Computed values

According to LDA (VWN), Cr2Ti2HfN5 in R3m (-3.6% biaxial strain in the (10-10) plane) has a net spin moment of 0.40 μB per atom.

At the r2SCAN level, SnCoNi4 in C2/m shows a net spin moment of 0.51 μB per atom.

According to HSE06, IrK4S4 in C2/m (remark: not the ground state) has a net spin moment of 0.33 μB per atom.

According to vdW-DF-cx, Ga2NiCo2CuFe2 in P-4m2 has a net spin moment of 0.90 μB per atom.

At the optB88-vdW level, AuAg3Ti3 in Cmcm (Cmcm order with 56% unlike pairs) shows a net spin moment of 0.06 μB per atom.

According to HSE06, Mn3P in I-4 (-0.8% uniaxial strain along [001]) has a net spin moment of 2.26 μB per atom.

At the rev-vdW-DF2 level, TaFeTe3 in P2_1/m (spins ferromagnetic) shows a net spin moment of 0.35 μB per atom.

At the PBEsol level, NiCo2Cu2Al in Imm2 (on the lattice of IrCo2Cu2Al) shows a net spin moment of 0.52 μB per atom.

According to PBEsol, Cs2VBr4I2 in I4/mmm (remark: doubtful: the cells may be in different spin or electronic states, so their differences needn't come from the stated change) has a net spin moment of 0.11 μB per atom.

According to HSE06, VPrOSe2 in C2/m has a net spin moment of 0.80 μB per atom.

At the LDA level, SnCuCo in I4mm (at 8 GPa) shows a net spin moment of 0.19 μB per atom.

At the PBEsol level, NiCr7 in Im-3m (remark: doubtful) shows a net spin moment of 0.26 μB per atom.

According to LDA, Tl2Co2Ir2ZrHf in P-4m2 has a net spin moment of 0.23 μB per atom.

According to BLYP, rutile VO2 in P42/mnm has a net spin moment of 0.33 μB per atom.

According to PBEsol, Pd3Ru2Co in R32 has a net spin moment of 0.37 μB per atom.

At the SCAN level, RuSrTeO6 in P312 shows a net spin moment of 0.22 μB per atom.